Calculated properties

[PBEsol] monoclinic Sc₂AsS [C2/m]: atomic volume = 18.4 Å^3/atom